Calculated properties

Formula	Space group	System	Functional	Remark	Result
ZrSiO4	I41/amd	vacancy of O next to a vacancy of Si, charge -3, spin 1/2, about Cs symmetry, nucleus: O with 2 Zr at 1.92 to 2.00 Å, 4.57 Å from the atom with the most spin	HSE06	-	principal component of A(¹⁷O) with the smallest absolute value 0.09 MHz; oxygen-17 hyperfine interaction tensor eigenvalue with the middle absolute value 0.36 MHz; ¹⁷O HFC principal value Aii (greatest in magnitude) -7.19 MHz; core spin-polarisation contribution to A_iso(¹⁷O) 1.69 MHz
2H-MoTe2	P63/mmc, No. 194	Mo-site Li (Li_Mo), in the growth that favours it most, with chemical potentials relative to the elements of -1.77 eV for Li and -0.92 eV for Mo	r²SCAN+rVV10 with HSE06 band edges	not converged with the cell's size; not checked against measurements	defect formation energy ΔHD,q (q = +1, EF = EV) 3.23 eV
α-cristobalite SiO2(101) with 4.9 single silanols per nm²	-	band of the Hf-O stretch of O bonded to Hf and La (mixed with the Si-O stretch of OH bonded to Hf and Si; one mode per cell) at the reacting site after the step La-O-H* + HfCl4 → La-O-HfCl3* + HCl (earlier: LaCp3 binds at O-H and loses Cp as CpH, then H2O replaces the grafted group's Cp with OH, releasing CpH (twice)), 1.6 nm² cell	r²SCAN+rVV10	the product may have lower forms	average length of the stretching bonds 1.835 Å; Cartesian interatomic force constant along the bond 32.6 eV/Å²; relative weight of the specified vibration in the band 56 %
3C-GaP	-	Si-vacancy pair (Si_Ga–V_P), charge +1, spin 1/2, about Cs symmetry, nucleus: Si with 3 P at 2.29 Å, part of the defect and with the most spin	HSE06	this charge is never the stable one; the isotropic part lacks core polarization	isotropic hyperfine interaction with the ²⁹Si nucleus -616 MHz; axial component b of the ²⁹Si hyperfine tensor (A∥ = a + 2b) -38.4 MHz
monoclinic ZrO2	-	C-Ga pair (C_O–Ga_Zr), charge +3, at a 3-fold site of O, C1 symmetry, local vibrational mode: the 2nd highest of 3	HSE06 at r²SCAN's lattice	its lab check passed, but had no case like this	wave number within the harmonic approximation 1469 1/cm
Mo(110)(2×1)-O at half-monolayer coverage, threefold-hollow sites	-	one impact of a neutral 15 eV Ar atom, incident along the normal, aimed at a point 0.1 Å from the highest Mo atom, on a line that passes 1.77 Å from O 1.1 Å above the top and 1.78 Å from O 1.1 Å above the top, slab at 0 K, depths below the host's highest atom, negative above it	r²SCAN molecular dynamics	one trajectory, not a mean	change in potential energy ΔU at t = 334.5 fs 4.80 eV
cation-codoped polar orthorhombic Hf0.5Zr0.5O2 containing Y (12.5% of cation sites) and W (6.25% of cation sites)	-	stress-free, one quasi-random Hf13Zr13Y4W2O64 cell, uniform polarization reversal through the tetragonal structure	HSE06 on r²SCAN+rVV10 geometries	-	calculated E_gap (at the transition state) 3.96 eV
thermal CoSi2 ALD sequence Co(tmeda)Cl2/purge/SiH4/purge/H2/purge on Co/Si-terminated CoSi2(110)	-	doses: 10 Pa for 2 s then 100 Pa for 10 s then 100 Pa for 10 s, with 5 s purges, tmeda: tetramethylethylenediamine	a mean-field microkinetic model on rev-vdW-DF2 (worse than guessing on published processes)	this model missed its lab check; growth from the precursor alone may be false; the model has no sink for the precursor's carbon, so any that stays limits growth; some by-products' volatility is assumed; saturation is unsure, as dense layers rebuild the surface; the precursor may go on decomposing, so the real window may end far lower; a dose's limit may be the assumed depth at some temperatures	ALD window lower temperature limit, 50–400 °C scan 225 °C
amorphous phase of In-Ga-Zn-O with 2:1:3 cation stoichiometry	-	90 O atoms, defect-free, quenched sample 6	LAK on r²SCAN geometries	such values missed their lab check; a learned potential made the glass	mean abs(C_Q) of O-17 over all sites 2.89 MHz; mean absolute ¹⁷O quadrupolar coupling constant C_Q over the 22 sites coordinated by 3 metal atoms 4.33 MHz; mean absolute ¹⁷O quadrupolar coupling constant C_Q over the 65 sites coordinated by 4 metal atoms 2.45 MHz; mean absolute ¹⁷O quadrupolar coupling constant C_Q over the 3 sites coordinated by 5 metal atoms 1.78 MHz
splitting of surface-bound N2O into surface-bound N2 and one oxygen adatom on ruthenium (0001) precovered with methylcyclopentadienyl at an areal density of 1.9 nm⁻²	-	1.59 nm² cell	optB88-vdW//rev-vdW-DF2	the same calculation in rev-vdW-DF2 missed its lab check on clean surfaces' barriers	transition-state energy relative to the adsorbed reactant 0.12 eV; reverse reaction barrier with respect to separately adsorbed products 2.96 eV; transition-state level on the energy profile, with the gas-phase reactant as zero -1.28 eV
diamond (C)	-	substitutional Ti dopant (Ti_C), charge -1, 1 unpaired electron	r2SCAN	rough, as its electronic state depends on the k-points	smallest eigenvalue of the on-site force-constant matrix of Ti 31.8 eV/Å²; on-site force constant of Ti along the intermediate principal axis 32.5 eV/Å²; Ti self-force constant along the stiffest principal axis 38.8 eV/Å²
monoclinic Ga2O3	-	Sn-O pair (Sn_Ga–O_i), charge 0, spin 1/2, on the Ga site with 6 O at a mean 2.00 Å, about C1 symmetry, nucleus: Ga with 6 O at 1.86 to 2.20 Å, 3.37 Å from the atom with the most spin	r²SCAN on HSE06 geometries	this charge is never the stable one; the isotropic part lacks core polarization; in a test radical the isotropic part was over 25% off the all-electron value	isotropic hyperfine parameter a(⁶⁹Ga) -31.6 MHz; axial hyperfine coupling constant b of ⁶⁹Ga (with A∥ = a + 2b) 0.61 MHz
a single Fe adatom at a close-packed step of Ag(100)	-	-	transition-state theory on r²SCAN+rVV10	this method missed its lab check on barriers; the adatom is metastable, as it's lower once it enters or rearranges the surface	terrace hopping rate per path at 25 °C 400 s⁻¹; terrace hopping rate per path at 100 °C 40000 s⁻¹; terrace hopping rate per path at 250 °C 7.8e+06 s⁻¹; terrace hopping rate per path at 400 °C 1.4e+08 s⁻¹
a single H adatom on Ir(110)	-	-	transition-state theory on RPBE with PBEsol's prefactor	the same calculation in r2SCAN+rVV10 missed its lab check on barriers	jump rate per path along the easiest diffusion direction at 25 °C 1.4e+11 s⁻¹; jump rate per path along the easiest diffusion direction at 100 °C 3.7e+11 s⁻¹
O at a subsurface interstitial site of FM Ni(100)	-	1.8 O atoms/nm², most stable site 2.15 to 4.3 Å deep	RPBE on rescaled rev-vdW-DF2 geometries	the same calculation in rev-vdW-DF2 missed its lab check on pure metals	absorption energy (O referenced to gas-phase H2O − H2, negative = exothermic) 3.03 eV; energy referenced to oxygen adsorbed on the surface 2.99 eV
the reaction Ru(tmm)(CO)3* → Ru(tmm)(CO)2* + CO* on Al-terminated RuAl(100) precovered with 5.0 C2H5 per nm²	-	1.61 nm² cell, tmm: trimethylenemethane	harmonic transition-state theory on optB88-vdW//rev-vdW-DF2	the same calculation in rev-vdW-DF2 missed its lab check on clean surfaces' barriers; DFT didn't follow the whole path; may be too fast, as any rise to the separated fragments isn't counted	log10 kf(200 °C) in s⁻¹ -11.7; log10 kf(300 °C) in s⁻¹ -7.9; log10 kf(400 °C) in s⁻¹ -5.3; log10 γ (reaction probability per gas-phase collision with the surface, no blocking by the layer, 300 °C) -20.7